Calculated properties

a learned potential, on a structure that the potential relaxed and DFT didn't run on trigonal LaO₉Sc₃Sr₃ (P321) finished: MLIP-relaxed volume (no DFT relaxation) = 14.28 Å³/atom, energy of formation ΔEf from a machine-learned interatomic potential at the geometry optimized with that potential rather than DFT = -3.550 eV atom⁻¹, ΔE_MLIP vs. competing phases (MLIP-relaxed, not DFT-relaxed) = 95 meV per atom
a learned potential, on a structure that the potential relaxed and DFT didn't run on tetragonal Be₂IP (I4̄2d) finished: MLIP-relaxed volume (no DFT relaxation) = 19.26 Å³/atom, energy of formation ΔEf from a machine-learned interatomic potential at the geometry optimized with that potential rather than DFT = -0.398 eV atom⁻¹, ΔE_MLIP vs. competing phases (MLIP-relaxed, not DFT-relaxed) = 93 meV per atom